Simulation summary

formula  symmetry  case  functional  remark  result
Ti2C (dititanium carbide)  Fd-3m  neutral vacant C site, 24-atom simulation cell  DFT (PBE)  -  density of electronic states g(E) within roughly 0.4 eV on either side of the Fermi level 0.745 states/eV per atom
GeSb2Te4  R-3m  (10-11) surface, 3.7 Å film  DFT (PBEsol)  -  WF 4.89 eV
ordered Sb2Se1.5Te1.5  -  Cl at the Se position (6-fold site) in a sheet, 1 in every 6 substituted  DFT (r2SCAN)  doubtful  WF 4.28 eV
ordered Hf0.125Zr0.875C  C2/m  -  DFT (r2SCAN)  -  ΔH_f -1.08 eV/atom
Ti2CN  R-3m  (10-10) surface plane, slab thickness = 4.3 Å  DFT (PBEsol)  -  mean nearest-neighbour distance 1.962 angstrom; vertical distance between the film's topmost and bottommost nuclei 3.904 angstrom; minimum interatomic distance 1.846 angstrom
Ga3AlP3As  P3m1  neutral Ga vacancy (next to 3 As and 1 P), 32-atom cell  hybrid DFT (HSE06)  doubtful  cell spin magnetic moment 0.000 μB; maximum spin magnetic moment on a single atom 0.000 μB
W2MoSi6  C222  -  DFT (r2SCAN)  doubtful: it includes the strain energy of another functional's geometry  ΔH_f -0.30 eV/atom
InAlS3  P63/mmc  neutral Li at an interstitial site, 30-atom cell, μ_i = μ_i(pure element)  DFT (r2SCAN)  doubtful: it includes the strain energy of another functional's geometry  formation enthalpy -0.08 eV
InTe (indium(II) telluride)  R3m  two-dimensional (2D) nanosheet, thickness 1 layer  PBE+D3(BJ)  -  ΔH_f -0.19 eV/atom
diamond cubic elemental tin  -  (1 1 1) surface plane, hydrogen-terminated film, 7.5 Å thick  DFT (PBEsol)  -  electron affinity χ 4.35 eV
Ga2AlPAs2  I-4m2  (1 0 0) surface plane, slab thickness = 4.0 Å  DFT (PBEsol)  -  mean nearest-neighbour distance 2.351 angstrom; vertical distance between the film's topmost and bottommost nuclei 3.222 angstrom; minimum interatomic distance 2.282 angstrom
AlPO4 (aluminum orthophosphate)  P21  (0 0 1) surface plane, slab thickness = 9.0 Å  PBE+D3(BJ)  -  electron affinity χ 4.09 eV
As2Te3 (arsenic(III) telluride)  -  neutral Te-on-As antisite defect in a sheet, 30-atom simulation cell  DFT (r2SCAN)  -  thickness t measured between outermost atomic centres 3.590 angstrom; mean outward relaxation of the nearest neighbours around the defect 0.170 angstrom; largest atomic shift in the host crystal 0.321 angstrom
Ir2P (diiridium phosphide)  -  (111)-oriented film, ~10 Å thick, outermost Ir replaced by Co  PW91  -  calculated band gap E_g 0.00 eV
ZnGeCSe  R3m  (11-20) surface plane, slab thickness = 7.1 Å  vdW-DF2  -  ionisation energy 5.08 eV
Ta2BP  R-3m  (11-20) surface, 8.3 Å film  r2SCAN+rVV10  -  WF 4.46 eV